According to PBEsol, thortveitite-type Sc2Ge2O7 (space group C2/m) ((100) biaxial strain, ε = -0.75%) (remark: without LO-TO splitting) has a highest optical phonon frequency at Γ of 997 cm-1. At the r2SCAN level, RhCdAuZn3 (space group I4/mmm) shows a cell volume per atom of 15 Å³ per atom. At the PBEsol on HSE06 bands with spin–orbit coupling level, CsMgAs (space group P4/nmm) shows an electron mobility averaged over all directions at room temperature of 87.01 cm² V⁻¹ s⁻¹, a basal-plane component of the electron mobility tensor at room temperature of 107.6 cm² V⁻¹ s⁻¹, a μ_n (∥ c, T = 300 K) of 45.81 cm² V⁻¹ s⁻¹, a directionally averaged hole mobility at room temperature of 25.36 cm² V⁻¹ s⁻¹, an in-plane (ab) hole mobility at room temperature of 35.84 cm² V⁻¹ s⁻¹ and a c-axis hole mobility at room temperature of 4.402 cm² V⁻¹ s⁻¹. At the HSE06 level, CrNi2 (space group P63/mmc) (remark: doubtful: the cell isn't fully relaxed) shows a DOS near E_F (about ±0.2 eV) of 0.396 states/eV per atom, a spin polarization around the Fermi energy of -8.61 % and a maximum site-projected spin moment of 3.205 μB.